- LiZrSn (P6₃/mmc): r2SCAN ρ_calc 6.15 g cm⁻³, formation energy with respect to competing phases 26 meV per atom, energy of cohesion 4.03 eV per atom, electronic DOS g(E_F) 0.38 per eV per atom
- AgAuF₆ (P4₂/mcm): r2SCAN+rVV10 average volume per atom 13.0 A^3/atom
- ZrCl2 (C2/m): r2SCAN+D4 net magnetization 0.06 μ_B/atom
- Na₅AuSb₂ (Pmma): r2SCAN+rVV10 E_form -0.48 eV per atom